Within r2SCAN+rVV10//rev-vdW-DF2, NHNH/Mo(321) (remark: the same calculation in rev-vdW-DF2 missed its lab check on binding energies) is found to have a harmonic Gibbs free energy of adsorption at 10 Pa and 200 °C of -2.58 eV, a harmonic Gibbs free energy of adsorption at 10 Pa and 300 °C of -2.32 eV and a harmonic Gibbs free energy of adsorption at 10 Pa and 400 °C of -2.06 eV.